[optB88-vdW] PtTeSe4 (P-1), free-standing 2D crystal, number of layers: 1 (remark: doubtful: it includes the strain energy of another functional's geometry): formation energy from the elements = -0.02 eV per atom
[MACE-MPA-0 (machine-learned potential)] Cu3Zn (Pm-3m): formation energy from the elements = -0.07 eV per atom [expt.: Cu3Zn (phase not stated): formation enthalpy -30.1 kJ/mol, or -0.0781 eV/atom (298 K)]
[hybrid DFT (HSE06)] Cs2AgAuCl5F (Fmm2): formation energy from the elements = -1.28 eV per atom
[DFT (r2SCAN)] Co7Cu3 (Amm2): formation energy from the elements = 0.09 eV per atom
[DFT (r2SCAN)] B2NP (Pmc21): formation energy from the elements = -0.40 eV per atom
[PET-OMat-S (machine-learned potential)] ZrVMoGa4 (I-4m2): formation energy from the elements = -0.35 eV per atom
[DFT (PBEsol)] HfZrBi (I4mm): formation energy from the elements = -0.28 eV per atom
[SCAN+rVV10] CaYAuSn (F-43m) (remark: doubtful: it includes the strain energy of another functional's geometry): formation energy from the elements = -0.92 eV per atom